PET-OMat-S (machine-learned potential) run on WMo₂S₄Se₂ (#156), neutral Se-site vacancy (next to 3 Mo), 36-atom simulation cell, with respect to the elemental phases (remark: doubtful: it includes the strain energy of another functional's geometry) finished: energy of formation = 2.51 eV
WC run on ZnSnO3 (R32), neutral Sn vacancy, 40-atom cell, from the pure elements (remark: doubtful: it includes the strain energy of another functional's geometry) finished: energy of formation = 9.77 eV
PBE run on CsRbZrCl₆ (#216), neutral Rb-site vacancy, 36-atom simulation cell, with respect to the elemental phases finished: energy of formation = 5.24 eV
PBE+D3(BJ) run on Mg4Zn3O7 (Cm), neutral Zn vacancy (site 3 of 3), 28-atom cell, from the pure elements (remark: doubtful: it includes the strain energy of another functional's geometry) finished: energy of formation = 4.86 eV
PET-OMat-S (machine-learned potential) run on Al₅P₂As₂Sb (#44), neutral Sb self-interstitial, 30-atom simulation cell, with respect to the elemental phases finished: energy of formation = 3.55 eV
optB88-vdW run on barium triselenide (BaSe₃) (#113), neutral Se-site vacancy (6-fold site), Se-rich environment, 32 atoms per supercell finished: energy of formation = 0.94 eV
PET-OMAD-S (machine-learned potential) run on Ta₂VN₃ (#143), neutral Ta-site vacancy (site 4 of 4), 36-atom simulation cell, with respect to the elemental phases finished: energy of formation = 4.39 eV
MACE-MPA-0 (machine-learned potential) run on Ni₆InAs (#123), neutral In-on-As antisite, 32-atom simulation cell, with respect to the elemental phases finished: energy of formation = 0.67 eV
r2SCAN+D3(BJ) run on CdI2-type anhydrous magnesium chloride, neutral interstitial Li, biaxially strained by +1% in the (0001) plane, supercell of 27 atoms, magnesium-rich finished: energy of formation = 1.83 eV
PET-OMat-S (machine-learned potential) run on WMoSe₂Te₂ (#156), neutral W-on-Te antisite (next to 3 Mo), 24-atom simulation cell, with respect to the elemental phases (remark: doubtful: it includes the strain energy of another functional's geometry) finished: energy of formation = 4.44 eV
r2SCAN run on VPtSi (#216), neutral vanadium-site vacancy, 24-atom simulation cell, with respect to the elemental phases (remark: doubtful) finished: energy of formation = 0.79 eV
PBE+D3 run on AlIn₃P₂As₂ (#6), neutral Al-on-In antisite (site 3 of 3), 32-atom simulation cell, with respect to the elemental phases (remark: doubtful: it includes the strain energy of another functional's geometry) finished: energy of formation = -0.64 eV
modified Tersoff (force field) run on elemental silicon (Si), neutral single vacancy, 54-atom simulation cell, with respect to the elemental phases finished: energy of formation = 2.82 eV [experimental value: Si (Fd-3m): vacancy formation energy 3.95 eV (single crystal, from unified metal diffusion and crystal growth defect data)]
PBE+D3(BJ) run on SnSSe (#11), neutral Se self-interstitial, biaxially strained by +1.6% in the (100) plane ({0001} in hexagonal notation), cell of 24 atoms, elemental reference states finished: energy of formation = 1.17 eV
LDA run on MoWS4 (P-6m2), neutral S vacancy (next to 3 Mo), 24-atom cell, from the pure elements (remark: doubtful: it includes the strain energy of another functional's geometry) finished: energy of formation = 3.43 eV
PBEsol run on potassium tetrachloridoferrate(III) (KFeCl₄) (#14), neutral interstitial O, 24-atom simulation cell, with respect to the elemental phases finished: energy of formation = 0.42 eV
PBE run on Mg₂GeSiO₆ (#146), neutral Mg-on-Si antisite, 40-atom simulation cell, with respect to the elemental phases finished: energy of formation = 5.55 eV
PBEsol run on ZrTi₂N₃ (#139), neutral Ti-on-Zr antisite, 30-atom simulation cell, with respect to the elemental phases finished: energy of formation = -0.15 eV
r2SCAN run on CuZn (#166), neutral Cu-on-Zn antisite, Cu-rich environment, 32 atoms per supercell (remark: doubtful: it includes the strain energy of another functional's geometry) finished: energy of formation = -0.16 eV
r2SCAN run on ZrTiSe₂Te₂, neutral Se-site vacancy (next to 1 Ti and 2 Zr) in a sheet, 36-atom simulation cell, with respect to the elemental phases (remark: doubtful: it includes the strain energy of another functional's geometry) finished: energy of formation = 3.15 eV
PBEsol run on Sn₂S₃Se (#46), neutral Se self-interstitial, 24-atom simulation cell, with respect to the elemental phases (remark: doubtful: it includes the strain energy of another functional's geometry) finished: energy of formation = 1.06 eV
MACE-MPA-0 (machine-learned potential) run on CdZn3O4 (P3m1), neutral Cd vacancy, 32-atom cell, from the pure elements finished: energy of formation = 3.68 eV
PET-OMat-S+D3(BJ) (machine-learned potential) run on Ga₃P₂As (#1), neutral P-site vacancy (site 1 of 4), 24-atom simulation cell, with respect to the elemental phases finished: energy of formation = 2.92 eV
r2SCAN+rVV10 run on Nb₄WCN₄ (#156), neutral interstitial O, 40-atom simulation cell, with respect to the elemental phases (remark: doubtful: it includes the strain energy of another functional's geometry) finished: energy of formation = 2.21 eV
PBE run on Co₄NiSi₁₀ (#12), neutral Si-site vacancy (site 3 of 5), 45-atom simulation cell, with respect to the elemental phases finished: energy of formation = 2.06 eV
r2SCAN run on W₂GeSi₃ (#65), neutral W-site vacancy (next to 10 Si), 24-atom simulation cell, with respect to the elemental phases (remark: doubtful: it includes the strain energy of another functional's geometry) finished: energy of formation = 3.68 eV
LDA run on Si₆CGe₅ (#156), neutral Si-site vacancy (site 6 of 6), 36-atom simulation cell, with respect to the elemental phases (remark: doubtful: it includes the strain energy of another functional's geometry) finished: energy of formation = 3.23 eV
PBE run on W₂Mo₂Se₇Te (#6), neutral Mo-site vacancy (next to 5 Se and 1 Te), 24-atom simulation cell, with respect to the elemental phases (remark: doubtful: it includes the strain energy of another functional's geometry) finished: energy of formation = 4.71 eV
optB88-vdW run on KInSn (#216), neutral Sn-site vacancy, 24-atom simulation cell, with respect to the elemental phases (remark: doubtful: it includes the strain energy of another functional's geometry) finished: energy of formation = 0.12 eV
PET-MAD-S 1.6 (machine-learned potential) run on Ge₂SiN₄ (#9), neutral interstitial H, 28-atom simulation cell, with respect to the elemental phases finished: energy of formation = 0.30 eV
PBEsol run on theta-CuGa₂, neutral Ga self-interstitial, Ga-rich environment, 24 atoms per supercell finished: energy of formation = 1.67 eV
LDA run on InGaAl₂O₆ (#8), neutral O-site vacancy (next to 1 Al and 2 Ga), 30-atom simulation cell, with respect to the elemental phases (remark: doubtful: it includes the strain energy of another functional's geometry) finished: energy of formation = 4.42 eV